Calculated properties

PBEsol ΔSCF on r2SCAN+rVV10 geometries predicts that an O atom (bonded to 3 Ru of the surface) of adsorbed atomic O on Ru(0001) surface with a monolayer of hydrogen adsorbed at fcc hollow sites (coverage = 0.99/nm2) (remark: at best metastable, as a reacted form is lower; a bond of the surface opens) has a binding energy of the O 1s photoemission line (zero at the Fermi level, calibrated using one measured line) of 530.33 eV.